Simulation summary

With LAK on r2SCAN geometries, we obtain for an In atom (bonded to 6 O; 3.70 Å from the defect) at an O vacancy (charge +2; the missing O was bonded to 1 In, 2 Ga and 1 Zn; nearest metals Zn at 2.4 Å, Ga at 2.5 Å, In at 2.8 Å, Ga at 2.9 Å and Ga at 3.5 Å) in amorphous In-Ga-Zn oxide (In:Ga:Zn = 3:2:1) (remark: such values missed their lab check, which had only other elements; a learned potential made the glass) a C_Q(¹¹⁵In) of -64 MHz.

With r2SCAN ΔSCF on HSE06 geometries, we obtain for an Al atom (bonded to 4 O at 1.72 to 1.87 Å; bonded to the added O; 3.8 Å into the amorphous Al2O3 from the interface) at interstitial O (charge 0; 2.3 Å into the amorphous Al2O3 from the interface) in a stack of amorphous Al2O3 on amorphous InGaZnO4 (remark: atoms' shifts narrowly missed their lab check; one small model of the interface; includes a wider rearrangement of the stack; atoms move off their sites; the frozen core made Al's shifts 12% off in test molecules) an Al 2p chemical shift relative to the same atom in the absence of the defect of 0.80 eV.

Calculations on Si on Hf's site near the interface of Hf0.5Zr0.5O2/SiO2 on Si(001) (0.9 Å into the amorphous Hf0.5Zr0.5O2 from interface 2, the first interface of SiO2 with Hf0.5Zr0.5O2, at a site bonded to 6 O) with HISS (remark: one site in one model; one charge is only metastable; not converged with the cell's size; the same calculation in HSE06 missed its lab check) yield an E$_t$ − E$_v$ (0/-1), Si of 2.45 eV.

With rev-vdW-DF2, we obtain for Ir(CF$_3$C(O)CC(CF$_3$)O)(CO)$_2$/Ir(100) a shortest Ir-Ir bond length at the adsorbate/surface interface of 2.68 Å, a shortest O-Ir distance (adsorbate O, surface Ir) of 2.07 Å, a shortest C-Ir distance (adsorbate C, surface Ir) of 2.05 Å, a longest intra-adsorbate Ir-C bond length of 2.21 Å, a longest intra-adsorbate C-O bond length of 1.42 Å and a max. C-C bond length (adsorbate) of 1.55 Å.

Calculations on interstitial Cu in α-NbO2 (I41/a) with DD-RSH-CAM (remark: this charge state isn't settled) yield a shortest Cu–O bond length, q = +3 of 1.97 Å, a shortest Cu–O bond length, q = +2 of 1.95 Å and a shortest Cu–O bond length, q = -1 of 1.98 Å.

Calculations on an added O atom (bonded to 1 O at 1.45 Å, 1 Zn at 2.12 Å and 1 Hf at 2.21 Å; 1.0 Å into the amorphous HfO2 from the interface) at interstitial O (charge 0; 1.0 Å into the amorphous HfO2 from the interface) in a stack of amorphous HfO2 on amorphous In3GaZn2O8 with r2SCAN ΔSCF on HSE06 geometries (remark: atoms' shifts narrowly missed their lab check; one small model of the interface) yield an O 1s core-level shift with respect to the mean binding energy in the interior of a-HfO$_2$ without the defect of 1.70 eV.

Calculations on perovskite BaZrO3 with 1 Sc for Zr and 1 Nb for Zr in 8 formula units (lowest arrangement found, stress-free, space group C2/m, pseudocubic axes a ≤ b ≤ c) with PBEsol on r2SCAN+rVV10 geometries (remark: not checked against measurements; its symmetry isn't settled) yield a mean Z*$_{aa}$(Ba) of 2.75 e, an avg. Ba Born effective charge (BEC, bb component) of 2.75 e, a mean Ba Born charge Z* parallel to the c axis of 2.77 e, a mean Z*$_{aa}$(Zr) of 6.17 e, an avg. Zr Born effective charge (BEC, bb component) of 6.17 e and a mean Zr Born charge Z* parallel to the c axis of 6.14 e.

Calculations on an O atom (of a hydroxyl; neighbours Zn at 2.06 Å (which has 4 O), Zn at 2.07 Å (4 O), Zn at 2.12 Å (4 O); H at 0.972 Å; 0.97 Å from the defect) at interstitial H (charge +1; as a hydroxyl; nearest metals Zn at 2.3 Å, Zn at 2.4 Å, Zn at 2.5 Å, Zn at 2.8 Å and In at 3.3 Å) in amorphous In-Zn oxide (In:Zn = 1:3) with r²SCAN (remark: such values missed their lab check; a learned potential made the glass; includes a lasting rearrangement of the glass) yield a ¹⁷O quadrupole coupling constant (C_Q) of -5.10 MHz and an electric-field-gradient (EFG) asymmetry η of 0.84.

Calculations on loss of one H from adsorbed SiH$_3$N(C(CH$_3$)(NCH(CH$_3$)$_2$))(CH(CH$_3$)$_2$) to adsorbed SiH$_2$N(C(CH$_3$)(NCH(CH$_3$)$_2$))(CH(CH$_3$)$_2$) plus adsorbed H on Ni/Si-terminated NiSi(010) in the b < a < c setting with rev-vdW-DF2 (remark: not checked against measurements; a lower, chelated state may have been missed) yield a reaction energy with each species adsorbed separately of -0.75 eV.

With r²SCAN, we obtain for rock salt GaN with Mg on 16.7% of the cation sites and Sn on 16.7% of the cation sites (stress-free, one quasi-random Ga32Mg8Sn8N48 cell) (remark: the same calculation in HSE06 missed its lab check) a computed band gap E$_g$ (counting any defect levels) of 1.50 eV.

With rev-vdW-DF2//r2SCAN+rVV10, we obtain for the reaction O-Ni(dmap)* + H2O → O-Ni(OH)* + Hdmap (co-reactant's ligand exchange; following O-H* + Ni(dmap)2 → O-Ni(dmap)* + Hdmap; the grafted Ni is bonded to one O of the surface; dmap = 1-dimethylamino-2-propoxo) on OH-terminated α-cristobalite SiO$_2$(101), 4.9 single SiOH/nm² (1.63 nm² cell) (remark: r2SCAN+rVV10 missed its lab check on barriers; a higher saddle may lie on the way; the reference surface isn't in its lowest form; the reference surface relaxed to a lower form) a barrier height referenced to the adsorbed state of 0.53 eV, an energy barrier of the reverse surface reaction, from adsorbed products of 0.02 eV and an overall activation energy, largest rise from any state to a later one, with desorption included of 1.77 eV.

Calculations on Ni at the Al position in cubic GaAl$_3$P$_4$ (P-43m, no. 215) (an ordered alloy) with HSE06 (remark: this method missed its lab check) yield a highest stable charge q of 0.00 e.

With optB88-vdW//rev-vdW-DF2, we obtain for H transfer to the surface (NH$_2$* → NH* + H*) on the Si-terminated (112) slab of tetragonal WSi$_2$ with a preadsorbed N layer of 7.2 atoms nm⁻² (1.24 nm² cell) (remark: the same calculation in rev-vdW-DF2 missed its lab check on clean surfaces' barriers; the surface itself rearranges) an E$_a$ from the adsorbed reactant of 1.59 eV, an activation barrier for the back reaction starting from separately adsorbed products of 1.78 eV and a coverage-induced shift of the transition-state energy from its clean-surface value, both relative to the gas phase of -0.28 eV.

Calculations on gaseous MgCp(tBu) (name: (tert-butyl)(cyclopentadienyl)magnesium) with binary-encounter-Bethe (BEB) theory on Hartree-Fock orbitals with an ωB97M-V threshold (remark: not checked against measurements) yield an electron-impact ionization rate constant (Maxwellian EEDF, T$_e$ = 2 eV) of 1.2e-15 m³/s, an electron-impact ionization rate constant (Maxwellian EEDF, T$_e$ = 3 eV) of 7.3e-15 m³/s, an electron-impact ionization rate constant (Maxwellian EEDF, T$_e$ = 5 eV) of 3.9e-14 m³/s and an electron-impact ionization rate constant (Maxwellian EEDF, T$_e$ = 10 eV) of 1.8e-13 m³/s.

With LDA, we obtain for monoclinic (P21/c) Hf$_{0.5}$Zr$_{0.5}$O$_2$ with S on 1.56% of the anion sites (stress-free, one quasi-random Hf16Zr16O63S cell) an average low-frequency dielectric constant at constant strain of 19.2, a lowest eigenvalue of the clamped static dielectric tensor of 15.6, a second-largest principal static permittivity at constant strain of 19.8 and a largest principal static ε$_r$ at constant strain of 22.0.

Calculations on the reactant complex of the gas-phase protolysis Ta(CH3O)2I3 + CH3OH → Ta(CH3O)3I2 + HI (singlet) with PW6B95-D3(BJ)//ωB97X-D3(BJ) (remark: not checked against measurements) yield an enthalpy minus the summed enthalpies of the isolated reactants, all at 298 K of -71.7 kJ mol⁻¹.